First-principles data

1. Cd3FeSe4 in Pmm2, (010) surface: r2SCAN surface energy 0.36 J/m2
2. monoclinic SmAcBe2O5 in C2: r2SCAN (remark: 4f levels left out) calculated VBM–CBM gap 4.90 eV
3. rhombohedral CuBe in R-3m: PBEsol shear modulus G 92 GPa, elastic modulus 228 GPa
4. triclinic OsMo2Te4 in P-1, temperature: 600, bands: hse06, carriers: holes, doping: 19: phonons at Γ and the response to a field (r²SCAN+rVV10) ε_static as supplied to AMSET 18.5, effective PO phonon energy ħω_PO 21 meV